Computed values

Formula	Space group	Case	Functional	Result	measured
Cu3Al	Pmmn	(021) surface	r2SCAN	surface energy 1.5 J/m²	-
r-boron nitride	-	-	r2SCAN+D4	formation energy -1.4 eV per atom	formation enthalpy -247.6 kJ/mol, or -1.283 eV/atom (r-BN (rhombohedral), 298 K, derived from measured w-BN to r-BN transformation enthalpy, transformation enthalpy calorimetry)
Cu3Zn2AsO6	R-3c	-	r2SCAN	formation energy -1.1 eV per atom	-
Na2Ni3O7	P-1, No. 2	-	r2SCAN+U+rVV10	shear modulus 43 GPa; Young's modulus 113 GPa	-